DFT results

| Formula | Space group | Method | Electron Frohlich coupling | Electron polaron binding [meV] | Hole Frohlich coupling | Mean longitudinal polar phonon [meV] |
|---|---|---|---|---|---|---|
| monoclinic Ba(IO₃)₂ | C2/c | r2SCAN meta-GGA | 4.65 | 165 | 7.11 | 34 |